First-principles data

[LAK on r2SCAN geometries] amorphous InGaZnO₄ with a low mass density of 4.75 g cm⁻³, O atom (bonded to 1 In, 1 Ga and 2 Zn; 3.44 Å from the defect) at an O vacancy with one H 4.3 Å away (charge +1; as H on metal; the missing O was bonded to 2 In and 1 Ga; the metals nearest to the vacant site are Ga at 1.9 Å, In at 2.4 Å, In at 2.9 Å, Zn at 3.3 Å and Zn at 4.0 Å) (remark: such values missed their lab check; a learned potential made the glass): quadrupole coupling C_Q of ¹⁷O = -1.66 MHz
[HSE06 on r2SCAN geometries] amorphous ternary oxide containing gallium and zinc in a mole ratio of 2 to 1, O atom (bonded to 2 Ga and 1 Zn; 2.63 Å from the defect) at an O vacancy with one H 2.5 Å away (charge -1; as H on metal; the missing O was bonded to 2 Ga and 2 Zn; the metals nearest to the vacant site are Zn at 1.6 Å, Ga at 2.1 Å, Ga at 2.2 Å, Zn at 2.4 Å and Ga at 3.6 Å) (remark: such values missed their lab check; a learned potential made the glass; metals trap two of the electrons): quadrupole coupling C_Q of ¹⁷O = 4.67 MHz